Q: What does HSE06 give for the (V_O + S) complex near the interface of a HfO2/SiO2 stack on a Si(001) substrate (a-SiO2 region, 0.1 Å from interface 1 (top face of Si(001) facing SiO2)) (remark: one site in one model; shallow levels aren't counted; includes a wider rearrangement of the stack)?
A: The charge state stable for all Fermi levels in the Si band gap is 0.00 e.

Q: What does r²SCAN+rVV10 give for the reaction Y-O + NH3 → Y-NH2 + H-O of one molecule with one Y-O bond in vitreous Y2O3 (at one representative 2.16 Å Y–O bond, attacked Y coordinated by 6 O, leaving O by 4 Y at 87°, 100° and 105° to that bond) (remark: this method missed its lab check on reaction energies; a learned potential made the glass; other bonds change too; the search is unsure in glasses with a metal; the attacked bond doesn't fully break; includes a lasting rearrangement of the glass; includes a settling of the glass itself)?
A: The energy of reaction from the separated gas molecule and glass, negative when energetically favored is 0.66 eV.